Computed values

When the Mg–Ta complex (Mg_Hf–Ta_Hf) in monoclinic HfO2 (P21/c) (charge 0, spin 1/2, about C1 symmetry, nucleus: Mg with 6 O at 2.01 to 2.25 Å, part of the defect, 2.16 Å from the atom with the most spin) is calculated with HSE06 (remark: this charge is never the stable one; the isotropic part lacks core polarization), the principal ²⁵Mg hyperfine value (smallest in size) is 1.54 MHz, the principal ²⁵Mg hyperfine value (middle in size) is 2.28 MHz and the principal ²⁵Mg hyperfine value (largest in size) is 2.31 MHz.
When Mg on B's site next to N on B's site in h-BN (P63/mmc) (at the measured lattice, charge +2, spin 1/2, about C1 symmetry, nucleus: Mg with 4 N at 1.94 to 2.11 Å, part of the defect, 1.97 Å from the atom with the most spin) is calculated with HSE06 (remark: the isotropic part lacks core polarization), the principal ²⁵Mg hyperfine value (smallest in size) is 6.24 MHz, the principal ²⁵Mg hyperfine value (middle in size) is 8.04 MHz and the principal ²⁵Mg hyperfine value (largest in size) is 8.28 MHz.
When Ga on Mg's site next to interstitial H in MgO (Fm-3m) (charge -1, spin 1/2, about C3v symmetry, nucleus: Mg with 6 O at 2.01 to 2.12 Å, 4.29 Å from the atom with the most spin, mean of 3 alike) is calculated with HSE06 (remark: this charge is never the stable one; the isotropic part lacks core polarization), the principal ²⁵Mg hyperfine value (smallest in size) is -6.85 MHz, the principal ²⁵Mg hyperfine value (middle in size) is -6.85 MHz and the principal ²⁵Mg hyperfine value (largest in size) is -8.06 MHz.
We ran HSE06 on Mg on In's site next to Mg on In's site in bixbyite In2O3 (Ia-3) (charge -1, spin 1/2, on the In site with 6 O at a mean 2.18 Å and the In site with 6 O at a mean 2.19 Å, about C1 symmetry, nucleus: Mg with 6 O at 2.10 to 2.18 Å, part of the defect, 2.1 Å from the atom with the most spin) (remark: this charge is never the stable one; the isotropic part lacks core polarization) and found that its principal ²⁵Mg hyperfine value (smallest in size) is 2.93 MHz, its principal ²⁵Mg hyperfine value (middle in size) is 3.68 MHz and its principal ²⁵Mg hyperfine value (largest in size) is 3.71 MHz.